Calculated properties

With GAM, we obtain for AgK2OBr (space group P4/mmm) (constrained to the K2NaOBr lattice) a calculated minimum direct band gap of 1.160 eV.
Calculations on Ga$_7$P$_4$As$_3$ (space group R3m) with MS2 yield a calculated minimum direct band gap of 1.548 eV.
Calculations on Na$_2$YBiO$_4$ (space group P2/m) (external pressure of 7.5 GPa) with GGA-PBEsol yield a calculated minimum direct band gap of 2.472 eV.
Calculations on Ba$_5$SrTe$_2$Se$_4$ (space group C2/m) with LDA yield a calculated minimum direct band gap of 1.699 eV.